r²SCAN run on Ca2YP (Pmmn) (remark: the magnetic order is undecided) finished: total magnetic moment per atom = 0.10 μB/atom
r2SCAN+rVV10 run on Sr₃B₁₄F₆ (#63) finished: total magnetic moment per atom = 0.00 μB/atom
r2SCAN+rVV10 run on SbSeI (antimony selenide iodide) (#62) finished: total magnetic moment per atom = 0.00 μB/atom
r²SCAN run on Zr₂WB₄N (#166) finished: total magnetic moment per atom = 0.00 μB/atom
r²SCAN run on V6SiC3 (P21/m) finished: total magnetic moment per atom = 0.00 μB/atom
r2SCAN+rVV10 run on PdTiS₂ (#11) finished: total magnetic moment per atom = 0.00 μB/atom
r²SCAN run on Ta₄Nb₂C₅ (#12) finished: total magnetic moment per atom = 0.00 μB/atom
r²SCAN run on IrSbP (#14) finished: total magnetic moment per atom = 0.00 μB/atom
r2SCAN+rVV10 run on Ni₃BiN (#63) (remark: the magnetic order is undecided) finished: total magnetic moment per atom = 0.04 μB/atom
r2SCAN+rVV10 run on CdAl₃Sb₅ (#5) finished: total magnetic moment per atom = 0.00 μB/atom
r²SCAN run on Zr₂CuSi (#12) finished: total magnetic moment per atom = 0.00 μB/atom
r²SCAN run on Tb13Cr3Ge2Te12 (P4mm) (remark: 4f moments left out; the magnetic order is undecided) finished: total magnetic moment per atom = 0.13 μB/atom
r2SCAN+rVV10 run on HfCr₄ (#129) finished: total magnetic moment per atom = 0.00 μB/atom
r2SCAN+U run on Sr₂FeTaO₆ (#14) finished: total magnetic moment per atom = 0.00 μB/atom
r²SCAN run on GeSi2O6 (C2/c) finished: total magnetic moment per atom = 0.00 μB/atom
r2SCAN+rVV10 run on TaPd2Se4 (P21/m) finished: total magnetic moment per atom = 0.00 μB/atom